Calculations on the La<sub>Hf</sub>–Mg<sub>Hf</sub> pair in HZO in Pc, monoclinic (polar orthorhombic phase, Hf and Zr in alternate (001) planes, charge 0, spin 1/2, about C1 symmetry, nucleus: Zr with 7 O at 2.04 to 2.30 Å, 2.1 Å from the atom with the most spin) with HSE06 hybrid DFT (remark: a lower, rearranged state exists; the isotropic part is numerically unsure by about 3 MHz; the isotropic part lacks core polarization) yield a principal ⁹¹Zr hyperfine value (smallest in size) of 8.01 MHz, a principal ⁹¹Zr hyperfine value (middle in size) of 9.10 MHz and a principal ⁹¹Zr hyperfine value (largest in size) of 10.3 MHz.
With HSE06 hybrid DFT, we obtain for the La<sub>Zr</sub>–Vac<sub>O</sub> pair in m-zirconia (charge 0, spin 1/2, on the O site with 3 Zr at a mean 2.09 Å, about C1 symmetry, nucleus: Zr with 7 O at 2.04 to 2.29 Å, 3.46 Å from the atom with the most spin) (remark: hardly checked against measurements for such a metal; much of the isotropic part may be the PAW potential's error; the isotropic part is numerically unsure by about 3 MHz; the orbital term is left out, and may be large; the isotropic part lacks core polarization) a principal ⁹¹Zr hyperfine value (smallest in size) of -7.27 MHz, a principal ⁹¹Zr hyperfine value (middle in size) of -7.89 MHz and a principal ⁹¹Zr hyperfine value (largest in size) of -9.56 MHz.